Computed values

Formula; System; Functional; Remark; Result
Si₃N₄/Al₀.₂₅Ga₀.₇₅N (polar faces); "Al atom (bonded to 3 N at 1.92 to 1.93 Å; 0.0 Å from the defect's centre; 0.7 Å into the Al0.25Ga0.75N from the interface at the metal face (0001) of Al0.25Ga0.75N) at an Al dangling bond (backed by three N) (charge 0; spin moment 1 μB; 0.7 Å into the Al0.25Ga0.75N from the interface at the metal face (0001) of Al0.25Ga0.75N) in a stack"; PBEsol ΔSCF on HSE06 geometries; "atoms' shifts narrowly missed their lab check; one small model of the interface; the frozen core made Al's shifts 12% off in test molecules"; "initial-state contribution to the Al 2p core-level shift relative to the mean line position inside defect-free Al₀.₂₅Ga₀.₇₅N 0.28 eV; Al 2p final-state shift vs. the average peak position in the interior of the pristine Al₀.₂₅Ga₀.₇₅N -0.33 eV"
amorphous Al₂O₃ film on amorphous In₃GaZn₂O₈; "Al atom (bonded to 4 O at 1.74 to 1.82 Å; 4.8 Å from the defect's centre; 0.3 Å into the amorphous In3GaZn2O8 from the interface) at an O vacancy with added NH (charge +3; spin moment 1 μB; 1.0 Å into the amorphous In3GaZn2O8 from the interface) in a stack"; PBEsol ΔSCF on HSE06 geometries; "atoms' shifts narrowly missed their lab check; one small model of the interface; includes a wider rearrangement of the stack; atoms move off their sites; the frozen core made Al's shifts 12% off in test molecules"; "Al 2p chemical shift due to initial-state effects, relative to the same atom in the defect-free system 0.43 eV; Al 2p chemical shift due to final-state effects, relative to the same atom in the defect-free system 0.06 eV"
Al₂O₃ on (0001) Al₀.₂₅Ga₀.₇₅N; "Al atom (bonded to 4 O at 1.71 to 1.81 Å; 2.5 Å from the defect's centre; 4.2 Å into the amorphous Al2O3 from the interface at the N face (000-1) of Al0.25Ga0.75N) at an O vacancy (charge +1; spin moment 1 μB; 3.2 Å into the amorphous Al2O3 from the interface at the N face (000-1) of Al0.25Ga0.75N) in a stack"; PBEsol ΔSCF on HSE06 geometries; "atoms' shifts narrowly missed their lab check; one small model of the interface; the glass has partly ordered; the frozen core made Al's shifts 12% off in test molecules"; "Al 2p chemical shift due to initial-state effects, relative to the same atom in the defect-free system 0.28 eV; Al 2p chemical shift due to final-state effects, relative to the same atom in the defect-free system -0.14 eV"